Computed values

rev-vdW-DF2 predicts that the reaction CH₂CC* + O* → CHCC* + OH* on the Mo(321) surface has a C-H bond length in the transition state (breaking bond) of 1.42 Å, a transition-state H–O distance for the bond being formed of 1.29 Å, a transition-state imaginary-mode wavenumber with immobile slab atoms, sign dropped of 1554 cm^-1, a net Bader charge on the adsorbate in the activated complex of -2.40 e and a zero-point energy contribution to the forward activation barrier of -0.15 eV.

rev-vdW-DF2 gives the surface reaction CH₂CHCHCH₂_ads → CH₂CHCHCH_ads + H_ads on single-crystal Ru(101̄1) a C-H bond length in the transition state (breaking bond) of 1.61 Å, a transition-state imaginary-mode wavenumber with immobile slab atoms, sign dropped of 859 cm^-1, a net Bader charge on the adsorbate in the activated complex of -0.61 e and a zero-point energy contribution to the forward activation barrier of -0.13 eV.